Formula & Space group & System & Theory & Remark & Result & observed \\
\hline
GeSi₄ & No. 166 & Ga_Si center (site 1 of 4), x_Ga = 12.5% & RPBE & - & calculated energy gap between occupied and unoccupied states 0.000 eV & - \\
Al₂As₂GaP & No. 8 & V_Al⁰ center (next to 2 As and 2 P), 36-atom supercell, referenced to the pure elements & PBEsol & doubtful & defect formation energy 4.38 eV & - \\
Ca-Ga compound Ca₃Ga₈ & No. 71 & Zn_Ga center (site 2 of 4), x_Zn = 6.25% & revPBE+D3(BJ) & - & electronic density of states near the Fermi level (within about 0.4 eV) 0.358 states/eV per atom & - \\
sodium bismuth telluride (NaBiTe₂) & No. 160 & - & r²SCAN & - & calculated minimum direct energy gap 1.364 eV & - \\
TiSb2 & I4/mcm & - & r²SCAN & - & lattice parameter a 6.703 angstrom; lattice constant c 5.801 angstrom & a = 6.654, c = 5.806 Å (C16) \\
GePdPtSi & No. 26 & (010)-oriented surface, film 18.5 angstroms in thickness & PBE & - & average nearest-neighbor distance ⟨d_NN⟩ 2.446 angstrom; film thickness measured between the outermost atomic centers 17.18 angstrom; shortest nearest-neighbor distance 2.350 angstrom & - \\
Al₃As₄B₂InP₂ & No. 5 & - & PBE & - & harmonic mean of the directional hole effective masses 0.263 m_0; ΔH_mix relative to In₂BPAs₂ (I4̄m2) and Al₂BPAs₂ (I4̄m2) 4.659 meV per atom & - \\
Au₂Br₃Cl₃Cs₂ & No. 42 & - & PBE & - & ΔE_f -1.04 eV atom⁻¹ & - \\